Calculated properties

ωB97M-V/SMD//B3LYP-D4 run on acid-hydrolytic rupture of the Si–N linkage of Si(OH)₃-NHSiH₃ (a molecular model of silicon nitride) by H₃O⁺ in aqueous media, no added explicit waters, c(etchant) = 1 mol dm⁻³, via an associative pathway (remark: this method missed its lab check; no saddle was found, so a constrained structure stands in for it; with so few waters the separated reactants lie too high, so the etchant seems too reactive) finished: G_rel of the 1st TS (forming Si–O bond, 25 °C, zero at separated reactants) = -25.5 kJ/mol
PBE0-D3(BJ)/SMD//B3LYP-D4 run on H₃PO₄-induced splitting of Si(OSiH₃)(OH)₂-OSiH₃ (SiO₂ model cluster) at its Si–O bond under aqueous conditions, extra explicit waters: 3, etchant: 1 M, mechanism: associative (remark: this method missed its lab check) finished: free energy of TS1 (Si–O formation with H transfer) relative to the isolated reactants at 25 °C = 53.6 kJ/mol
r2SCAN-D4/SMD//B3LYP-D4 run on Sc–O bond cleavage in ScCl₂(H₂O)-OSc(OH)₂(H₂O) (a cluster model of Sc₂O₃) by H₂O₂ in aqueous solution with the reagent's O–O bond left intact, extra explicit waters: 3, etchant: 1 M, path: new group binds to the metal first (remark: this method missed its lab check; in ωB97M-V/SMD it lies below a neighboring minimum, so is no barrier from that side; includes the metal's uptake of water; the metal may hold too few waters; forms with a further bridge, which can be much lower, were left out) finished: G_rel of the 1st TS (forming Sc–O bond, 25 °C, zero at separated reactants) = -80.0 kJ/mol, ΔG‡(TS2, H transfer) measured from the separated reactants at 25 °C = -106.9 kJ/mol
ωB97M-V/C-PCM//B3LYP-D4 run on aqueous cleavage of the Si-Si bond of SiF3-SiH2BH3⁻ (a cluster model of boron-doped silicon) by F⁻, extra explicit waters: 3, etchant: 1 M, mechanism: associative (remark: this method missed its lab check; no saddle was found, so a constrained structure stands in for it; in ωB97M-V/SMD it lies below a neighboring minimum, so is no barrier from that side; continuum solvation is poor at so high a charge) finished: G_rel of the 1st TS (forming Si–F bond, 25 °C, zero at separated reactants) = 47.1 kJ/mol